According to DFT-r2SCAN, Al2 La1 Pd2 (space group I4/mmm, #139) has a lanthanum 5d occupation number per atom of 2.0, a La 5d-band center vs. E<sub>F</sub> (occupied states) of -2.21 eV, a lanthanum 4f occupation number per atom of 0.1, a La 4f-band center vs. E<sub>F</sub> (occupied states) of -1.94 eV, a palladium 4d occupation number per atom of 9.3 and a Pd 4d-band center vs. E<sub>F</sub> (occupied states) of -3.57 eV.
According to DFT-r2SCAN, Al1 Co1 Y1 (space group P-62m, #189) has a Fermi-level density of states of 0.62 per eV per atom.
According to DFT-r2SCAN, YNiSn2 (space group Immm) has a volume of 21.6 Å³ per atom.
According to DFT-r2SCAN, Al8 Hf1 Y3 (space group R3m, #160) has a V<sub>zz</sub> at the Hf nucleus of -0.32 ×10²¹ V/m², a (V<sub>xx</sub> − V<sub>yy</sub>)/V<sub>zz</sub> at the Hf site of 0.00, an absolute value of eQV_zz/h at the hafnium nucleus of 26.0 MHz and a highest ν<sub>NQR</sub>(Hf) of 5.58 MHz.
According to DFT-r2SCAN, Au5 Mn1 Sb1 (space group P4/mmm, #123) has a first-neighbor distance r(Au–Au) of 2.88 Å, a distance between the nearest manganese and gold atoms of 2.88 Å and a distance between the nearest gold and antimony atoms of 2.90 Å.
According to DFT-r2SCAN, Ag1 Cu3 (space group P2<sub>1</sub>/m, #11) has a reflectivity (450 nm) of 60 %, a reflectivity (550 nm) of 68 %, a reflectivity (633 nm) of 75 % and a reflectivity (650 nm) of 77 %.
According to r²SCAN+U, K2Fe2O(AsO4)2 (space group Pnma) has a splitting between the top valence band and the next same-spin band of 0.39 eV.
At the r²SCAN+U level, Ce1 F8 Na2 Y1 (space group I-4m2, #119) shows a VBM offset between the two spin channels of 4.37 eV and a spin splitting between the conduction band edges of 0.87 eV.
According to DFT-r2SCAN, Er1 F1 Mo1 O4 (space group P2<sub>1</sub>/c, #14) has a V<sub>zz</sub> at the Mo nucleus of 5.76 ×10²¹ V/m², a (V<sub>xx</sub> − V<sub>yy</sub>)/V<sub>zz</sub> at the Mo site of 0.76, an absolute value of eQV_zz/h at the molybdenum nucleus of 3.07 MHz, a highest ν<sub>NQR</sub>(Mo) of 0.844 MHz, a V<sub>zz</sub> at the F nucleus of -2.87 ×10²¹ V/m² and a (V<sub>xx</sub> − V<sub>yy</sub>)/V<sub>zz</sub> at the F site of 0.71.
According to r²SCAN+rVV10, Ir1 N1 Sb1 Sr2 (space group P4/mmm, #123) has an imaginary dielectric function ε<sub>2</sub> (interband only) at 3 eV of 8.1 and an imaginary dielectric function ε<sub>2</sub> (interband only) at 5 eV of 5.6.
According to DFT-r2SCAN, Ga4 Pt2 Sc3 (space group C2/m, #12) has a plasma energy of 3.25 eV, a v<sub>F</sub>,rms of 4.96 ×10⁵ m/s, a figure of merit ρ<sub>0λ</sub> of 24.2 ×10⁻¹⁶ Ω m², an ω<sub>p</sub>,min of 2.87 eV, a largest principal plasma frequency of 3.52 eV and a ρλ product along the best axis of 20.4 ×10⁻¹⁶ Ω m².
According to DFT-r2SCAN, Nb3 Ti6 Zn1 (space group P2<sub>1</sub>/m, #11) has a partial DOS of Ti 3d states at E<sub>F</sub> per eV and Ti atom of 0.88, a partial DOS of Nb 4d states at E<sub>F</sub> per eV and Nb atom of 0.80 and a partial DOS of Zn 3d states at E<sub>F</sub> per eV and Zn atom of 0.014.